DFT results

Compound	System	Functional	Remark	Result
GaN (P63mc) with Sn on 2.78% of the Ga sites (1.2×10²¹ cm⁻³)	periodic array of neutral dopants, at the undoped r2SCAN lattice, no spin-orbit coupling	LAK on r²SCAN geometries	the same calculation in HSE06 missed its lab check	computed change in the band gap (undoped host with as many electrons in jellium) -0.022 eV; rise of the absorption edge (undoped host with as many electrons in jellium) 1.471 eV; optical effective mass (undoped host with as many electrons in jellium) 0.459 m_e; unscreened plasma energy (undoped host with as many electrons in jellium) 1.91 eV
hexagonal GaN (P63mc) with Zn substituting for 6.25% of the Ga atoms (2.7×10²¹ cm⁻³)	neutral dopants on a regular lattice, r2SCAN cell of the dopant-free crystal, SOC off	LAK on r²SCAN geometries	the same calculation in HSE06 missed its lab check	computed change in the band gap (undoped host with as many holes in jellium) 0.060 eV; rise of the absorption edge (undoped host with as many holes in jellium) 0.537 eV; optical effective mass (undoped host with as many holes in jellium) 1.47 m_e; unscreened plasma energy (undoped host with as many holes in jellium) 1.61 eV